r2SCAN+rVV10 run on α-cristobalite SiO2(101) with 4.9 single silanols per nm², band of the rock of CH3 bonded to N (mixed with the antisymmetric deformation of CH3 bonded to N; the highest in wavenumber of 3 such; 2 modes per cell) at the reacting site after the step O-H* + HfCp(NMe2)3 → O-Hf(C5H5)(NMe2)2* + HNMe2, 1.6 nm² cell (remark: such values missed their lab check in r2SCAN+rVV10; the product may have lower forms) finished: intensity-weighted mean harmonic frequency = 1279 cm-1
r2SCAN with semicore states run on amorphous InGaZnO4 of low density (4.75 g/cm³), O atom (bonded to 2 In and 1 Ga at 1.82 to 2.14 Å), defect-free, quenched sample 7 (remark: such values missed their lab check; a learned potential made the glass) finished: electric quadrupole coupling constant C_Q of the O-17 nucleus = 4.35 MHz